Simulation summary

## COOH(ads) on PhEt/Mo(110) (PhEt coverage 1.7 nm⁻²), 1.75 nm² cell, PhEt: ethylbenzene
r²SCAN+rVV10//rev-vdW-DF2 results
remark: the same calculation in rev-vdW-DF2 missed its lab check on clean surfaces; the search may have missed a lower arrangement of the layer
formation energy (against H2O(g), CH4(g) and H2(g)): 0.52 eV

## CHCHC on O-precovered Ru(0001) (11.8 O/nm²), periodic surface cell of 1.02 square nanometres
rev-vdW-DF2 results
remark: this method missed its lab check on clean surfaces; the layer rearranges into a higher form than its reference, and a lower one may exist
formation energy (against CH4(g) and H2(g)): 4.38 eV
change in adsorption energy from the clean surface (positive if weaker): 1.82 eV